DFT results

4H-SiC (P63mc), Na on Si's site, 4H polytype, quasi-cubic (k) Si site, charge -3, no free-carrier scattering, 1e20 defects/cm³, averaged over directions / PBEsol (partly with r2SCAN force constants) + T-matrix and Boltzmann transport (remark: the same calculation in r2SCAN missed its lab check on dopants that give free carriers; the defect's scattering is probably a little low; from a small supercell, whose images affect the defect strongly) / lattice thermal conductivity at 300 K (with only the defect's force-constant change) 201 W/(m K)
bixbyite In2O3 (Ia-3), Zn on In's site, C2-symmetric In site, charge -1, no free-carrier scattering, 1e20 defects/cm³ / HSE06 (partly with r2SCAN force constants) + T-matrix and Boltzmann transport (remark: the same calculation in r2SCAN missed its lab check on dopants that give free carriers; the defect's scattering is probably a little low) / lattice thermal conductivity at 300 K (with only the defect's force-constant change) 11.8 W/(m K)
diamond cubic Si (Fd-3m), H on Si's site, charge +1, H relaxed off the site, like an interstitial beside a vacancy, no free-carrier scattering, 1e20 defects/cm³ / r2SCAN + T-matrix and Boltzmann transport (remark: this method missed its lab check on dopants that give free carriers; rough, as an atom is too loosely held to be harmonic) / lattice thermal conductivity at 300 K (free paths limited by boundaries to 20 nm) 12.2 W/(m K) / lattice thermal conductivity at 300 K (free paths limited by boundaries to 100 nm) 20.5 W/(m K) / lattice thermal conductivity at 300 K (free paths limited by boundaries to 1000 nm) 26.9 W/(m K)
ZnInGaO4 (R3m, #160), oxygen monovacancy (V_O), ordered structure, O site coordinated by 1 Ga and 3 In, neutral charge state, defect concentration 1×10²⁰ cm⁻³ / HSE06 (partly with r2SCAN force constants) + T-matrix and Boltzmann transport (remark: the same calculation in r2SCAN missed its lab check; the real, disordered material conducts heat much less well; a lower structure may have been missed; this charge state may not be the stable one) / lattice thermal conductivity at 300 K (perpendicular to c) 20.1 W/(m K) / lattice thermal conductivity at 300 K (along c) 14.9 W/(m K)
alpha-Al2O3 (R-3c, #167), substitutional Ga on the Al site (Ga_{Al}), N_defect = 1E+20 cm-3, zero defect charge / HSE06 (partly with r2SCAN force constants) + T-matrix and Boltzmann transport (remark: the same calculation in r2SCAN missed its lab check) / lattice thermal conductivity at 300 K (perpendicular to c) 31.8 W/(m K) / lattice thermal conductivity at 300 K (along c) 32.7 W/(m K)
corundum-type Ga2O3, substitutional Ge on the Ga site (Ge_{Ga}), q = +1, defect density 1×10²⁰ cm⁻³, without phonon-carrier scattering, orientational average / r2SCAN + T-matrix and Boltzmann transport (remark: this method missed its lab check on dopants that give free carriers) / lattice thermal conductivity at 300 K (with only the defect's mass change) 16.3 W/(m K)
zinc blende AlP, substitutional F on the P site (F_{P}), neutral, off-site F, vacancy–interstitial-like, defect concentration 1×10²⁰ cm⁻³ / PBEsol (partly with r2SCAN force constants) + T-matrix and Boltzmann transport (remark: the same calculation in r2SCAN missed its lab check) / lattice thermal conductivity at 300 K (with only the defect's mass change) 78.4 W/(m K) / lattice thermal conductivity at 300 K (with only the defect's force-constant change) 33.9 W/(m K)
zinc-blende GeSi (F-43m), Cu on Ge's site, ordered model, charge -1, no free-carrier scattering / HSE06 (partly with r2SCAN force constants) + T-matrix and Boltzmann transport (remark: the same calculation in r2SCAN missed its lab check on dopants that give free carriers; rough, as it's largely extrapolated to long waves; rough, as its electronic state depends on the k-points; the real, disordered material conducts heat much less well; the force constants are rough) / lattice thermal conductivity at 300 K (1e21 defects/cm³) 8.46 W/(m K)